Computed values

## Zr2NbCo2 (Immm)
DFT (PBEsol) results
bulk modulus: 166 GPa

## Ni8W (I4/mmm)
MEAM (force field) results
bulk modulus: 233 GPa

## RuHfTa6 (I4/mmm)
PET-MAD-S 1.6 (machine-learned potential) results
bulk modulus: 163 GPa

## RhNiMnTa (I-4m2)
PET-OMat-S (machine-learned potential) results
bulk modulus: 170 GPa

## Mo2ScB6 (P6/mmm)
DFT (PBEsol) results
bulk modulus: 281 GPa

## Ir2USi2 (I4/mmm)
DFT (PBEsol) results
bulk modulus: 210 GPa

## cadmium aluminate (CdAl2O4) (P-42m)
DFT (r2SCAN) results
bulk modulus: 115 GPa

## Nb2Ga (I4/mmm)
DFT (PBEsol) results
bulk modulus: 173 GPa

## Zr12In2BiPb (Fm-3)
PET-MAD-S 1.6 (machine-learned potential) results
bulk modulus: 92 GPa

## Sb4SeS2 (R-3m)
r2SCAN+rVV10 results
bulk modulus: 38 GPa

## AlZn2AgTe4 (I-42m)
MACE-MPA-0 (machine-learned potential) results
bulk modulus: 41 GPa

## Sn2Hg2Sr (P21/m)
DFT (r2SCAN) results
bulk modulus: 43 GPa

## carbon diselenide (CSe2) (Pa-3)
rev-vdW-DF2 results
bulk modulus: 7 GPa

## NiCu4S5 (I-4)
MACE-MPA-0 (machine-learned potential) results
bulk modulus: 75 GPa

## InScN2 (Cm)
MACE-MPA-0 (machine-learned potential) results
bulk modulus: 170 GPa

## GaNbTiC (Pm)
PET-MAD-S 1.6 (machine-learned potential) results
bulk modulus: 155 GPa

## GaInTi2 (P4/mmm)
DFT (r2SCAN) results
bulk modulus: 115 GPa

## V2SiAs2S2 (P-6m2)
PET-MAD-S 1.6 (machine-learned potential) results
bulk modulus: 95 GPa

## Al2CoFe4 (R-3m)
MACE-MPA-0 (machine-learned potential) results
bulk modulus: 151 GPa

## uranium trisilicide (USi3) (Pm-3m)
DFT (PBEsol) results
bulk modulus: 146 GPa

## CrHf2 (C2/m)
DFT (PBEsol) results
bulk modulus: 138 GPa

## lutetium scandate (LuScO3) (R3m)
SevenNet-l3i5+D3(BJ) (machine-learned potential) results
bulk modulus: 162 GPa

## Mn2LuBaO6 (P4/mmm)
DFT (PBEsol) results
bulk modulus: 178 GPa

## CBr2OS (P21/c), keeping the CCl2OS lattice
HSE06+D3(BJ) results
bulk modulus: 15 GPa